Computed values

PBEsol ΔSCF on r2SCAN+rVV10 geometries run on bare Pd(111) surface, surface Pd atom (bonded to 9 Pd, and to Hf of the adsorbate; level with the adsorbate-free surface's top heavy atom; one of 2 alike) beside intact adsorbed Hf(NMe2)4, at a coverage of 0.95/nm² (remark: its lab check passed, but had no case like this) finished: Pd 3d5/2 BE (vs. E_F, one-point calibration to experiment) = 335.25 eV, Pd 3d5/2 binding energy shift relative to the substrate peak = 0.17 eV